Calculated properties

Formula, Space group, Case, measured, Method, Result
Ir2Si, No. 166, -, Ir2Si (Pnma): density 17.066 g/cm³ (X-ray), r2SCAN, mass per unit volume 15.45 g/cm³; energy above the convex hull of competing phases 376 meV/atom; cohesive energy 6.50 eV per atom; electronic density of states at the Fermi level N(EF) 0.82 per eV per atom
Dy4Mg7Ge6, No. 12, -, -, r2SCAN, shear elastic modulus 47 GPa; modulus of elasticity 115 GPa
HfFeSi, No. 189, -, -, r2SCAN, maximum local magnetic moment 2.07 Bohr magnetons; magnetisation μ0M 0.00 T; spin polarization ratio at the Fermi energy (absolute value) 0.00 %; FM stabilisation energy against the most favourable competing order -128 meV per magnetic atom
MgMo2O4, No. 227, (111)-oriented surface, -, r2SCAN+U, γ_surf 1.84 J/m2
HgCdAs4, No. 22, -, -, r2SCAN+rVV10, E_form -0.04 eV per atom
Ba3CuAg, No. 12, (40-1)-oriented surface, -, r2SCAN+rVV10, γ_surf 0.45 J/m2
BaCa5YBi2AlO6, No. 63, -, -, HSE06, theoretical smallest valence-to-conduction band separation at the same k-point 1.74 eV
LiBaP, No. 194, -, -, "the study of doping limits (r2SCAN, against HSE06's band edges)", p-type pinning energy relative to the VBM -0.17 eV; E_CBM − E_pin for n-type doping -0.23 eV